Computed values

r²SCAN+rVV10 gives RbOH·4H₂O (space group Imm2) an E_f of -1.18 eV per atom. r²SCAN gives Ac2NiFeO6 (space group Fm-3m) a magnetic moment per atom of 0.00 Bohr magnetons per atom. the learned potential PET-OMat (on structures that it relaxed and DFT didn't) gives Fe₂Ca₃O₆ (space group I4/mmm) (ion: Ca, by: vacancy) a Ca vacancy migration barrier from a machine-learned potential of 0.64 eV. HSE predicts that germanium nitride (space group C2/m) has a theoretical band gap of 2.72 eV. r²SCAN+rVV10 predicts that PdCs₂Br₅ (space group P4/mmm) has a density ρ of 4.39 g/cm3, an energy above the convex hull of competing phases of 1 meV/atom, an E_coh per atom of 2.95 eV per atom and a density of states at the Fermi level of 0.07 per eV per atom. r²SCAN+D4 predicts that C₄H₆S₄ (space group P1̄) has an E_f of 0.02 eV per atom. r²SCAN+rVV10 predicts that rubidium cobalt trichloride (space group P4/mmm) has an E_f of -1.56 eV per atom. r²SCAN+rVV10 gives TaAu₃Se₄ (space group P4̄3m) a shear modulus G of 16 GPa and an E-modulus of 42 GPa.